Computed values

formula	space group	case	theory	remark	surface energy γ [J m⁻²]
Ti3IrN	Imma	(101) surface	DFT (PBEsol)	-	2.47
AgC3O5N5	P21/c	(011) surface	DFT (r2SCAN)	-	0.10
Ba$_{2}$Au$_{3}$Pb$_{5}$	Ibam	(130) face	DFT (r2SCAN)	-	0.48
Ru4Ir3	R-3m	(10-14) surface	DFT (r2SCAN)	-	3.06
Cu2HgSnS4	I-42m	(001) surface	r2SCAN+rVV10	-	0.48
HfNb$_{6}$Mo$_{2}$	C2/m	(101) face	DFT (r2SCAN)	-	2.46
NiHf$_{15}$O$_{32}$	P1	(1-21) face, spin polarisation off	DFT (r2SCAN)	may be polar	1.52
CeCoSi	P4/nmm	(001) face	DFT (r2SCAN)	-	0.54
Zr$_{4}$CoAg	P4/mcc	(100) face, spin polarisation off	DFT (r2SCAN)	-	1.29
AgZnGaS3	I-42d	(106) surface	DFT (r2SCAN)	-	0.53
Pd$_{12}$Au$_{6}$Sn	R-3	(01-12) face	DFT (r2SCAN)	-	1.50
Zn$_{5}$TeSe$_{4}$	I-4	(312) face	DFT (LDA)	-	0.49
Ag2HgSnTe2S2	C2	(100) surface	r2SCAN+rVV10	may be polar	0.71
Ge$_{4}$S$_{9}$	Pca2$_{1}$	(010) face	r2SCAN+rVV10	-	0.46
Cu$_{3}$Nb$_{2}$O$_{8}$	P-1	(001) face	DFT (r2SCAN)	-	0.77
W$_{7}$Mo	R-3m	(01-15) face	DFT (PBEsol)	-	3.87
Cu2Al3	P-3m1	(11-20) surface	DFT (r2SCAN)	-	1.08
Mn$_{3}$Al$_{2}$B$_{2}$	Cmmm	(150) face	DFT (r2SCAN)	-	2.19
Th$_{2}$RuAl$_{3}$	P6$_{3}$/mmc	(11-22) face	DFT (r2SCAN)	-	1.39
hexagonal DyInO$_{3}$	-	(21-30) face	DFT (r2SCAN)	-	1.19
Sc$_{3}$ZrO$_{6}$	P2$_{1}$/m	(20-1) face	r2SCAN+rVV10	-	1.65
Zn2Sn2Sb3As	C2	(001) surface	r2SCAN+rVV10	may be polar	0.71
BaPdAs$_{2}$	Cmcm	(010) face	DFT (r2SCAN)	-	0.61
BaZr$_{5}$O$_{11}$	P2$_{1}$/c	(001) face	DFT (r2SCAN)	-	1.12